Computed values

When hexagonal ScS (P-6m2) is calculated with r²SCAN, the single-crystal elastic constant C13 is 55.75 GPa, the single-crystal elastic constant C33 is 245.9 GPa, the single-crystal elastic constant C44 is 76.91 GPa, the ν<sub>VRH</sub> is 0.236, the polycrystalline P-wave velocity is 7.348 km/s and the aggregate shear-wave velocity V<sub>S</sub> is 4.318 km/s.
We ran HISS on hexagonal ZrLiSi (P-6m2) and found that its single-crystal elastic constant C13 is 71.29 GPa, its single-crystal elastic constant C33 is 194.5 GPa, its single-crystal elastic constant C44 is 100.0 GPa, its ν<sub>VRH</sub> is 0.187, its polycrystalline P-wave velocity is 7.184 km/s and its aggregate shear-wave velocity V<sub>S</sub> is 4.457 km/s.